Simulation summary

A neutral Cu vacancy (site 2 of 4) in Cu6AlSn (space group Pmm2) (32-atom cell, from the pure elements) was studied in PET-OMAD-S (machine-learned potential), where its energy of formation equals 0.7 eV.

Within PBEsol, Li4I3Cl (space group Pm-3m) is found to have a modulus of rigidity (Hill average) of 16.32 GPa, a Young's modulus E in the Hill approximation of 40.30 GPa, a frequency of the highest optical mode at Γ in the computed cell of 235.6 cm-1, a Hill-averaged Poisson ratio of 0.235, a longitudinal sound velocity vl (polycrystalline) of 3.487 km/s and a vt (polycrystal) of 2.053 km/s.

Ru4Co3 (space group R-3m) was studied in r2SCAN, where its calculated bandgap energy equals 0.0 eV.

Within LDA (VWN), a (0001)-oriented intermetallic V2Mn surface (space group P-3m1) (13.0 Å film) (remark: doubtful) is found to have a calculated bandgap energy of 0.0 eV.

a (001)-oriented intermetallic CaAgZn surface (space group C2/m) (10.6 Å film) was studied in PBEsol, where its calculated bandgap energy equals 0.0 eV.

Experimentally, TlI (Cmcm) has an ionisation energy of 5.6 eV (p-type). Within PBE, a (110)-oriented surface of thallium iodide (TlI) (space group Fm-3m) (10.1 Å film) is found to have an E_vac − E_VBM of 5.5 eV.

a (010)-oriented Al2In3P3As2 surface (space group Cm) (6.1 Å film) was studied in PBE (remark: doubtful: it includes the strain energy of another functional's geometry), where its surface energy equals 0.7 J m-2.

A (11-20)-oriented surface of cadmium zinc oxide (CdZnO2) (space group R3m) (5.1 Å film) was studied in r2SCAN, where its nearest-neighbor distance averaged over all atoms equals 1.951 Å, its slab thickness d between the centres of the outermost atoms equals 3.602 Å and its separation of the closest pair of atoms equals 1.853 Å.